HSE predicts that a nearest-neighbor V_N–Zr_Al pair in 2H-AlN (charge -1, spin 1/2, about Cs symmetry, nucleus: N with 4 Al at 1.88 to 1.92 Å, 4.12 Å from the atom with the most spin, mean of 2 alike) has a nitrogen-14 hyperfine interaction tensor eigenvalue closest to zero of 2.46 MHz, an intermediate-magnitude principal value of the ¹⁴N hyperfine tensor of 2.54 MHz, an A(¹⁴N) principal value (largest in magnitude) of 4.24 MHz and a core polarisation term of the ¹⁴N isotropic HFCC of -0.40 MHz.
HSE predicts that a nearest-neighbor N_i–Fe_Ga pair in wurtzite GaN in P6_3mc (charge +2, spin 2, about C1 symmetry, nucleus: N with 1 Fe at 1.93 Å and 3 Ga at 1.96 Å, 1.93 Å from the atom with the most spin) (remark: may be spin-contaminated) has a nitrogen-14 hyperfine interaction tensor eigenvalue closest to zero of 3.87 MHz, an intermediate-magnitude principal value of the ¹⁴N hyperfine tensor of 4.10 MHz, an A(¹⁴N) principal value (largest in magnitude) of 7.44 MHz and a core polarisation term of the ¹⁴N isotropic HFCC of -2.20 MHz.
HSE gives a nearest-neighbor V_B–Si_B pair in h-BN (at the measured lattice, charge -1, spin 1/2, about C1 symmetry, nucleus: N with 2 B at 1.40 Å, with the most spin) a nitrogen-14 hyperfine interaction tensor eigenvalue closest to zero of 71.6 MHz, an intermediate-magnitude principal value of the ¹⁴N hyperfine tensor of 75.6 MHz, an A(¹⁴N) principal value (largest in magnitude) of 165 MHz and a core polarisation term of the ¹⁴N isotropic HFCC of -30.3 MHz.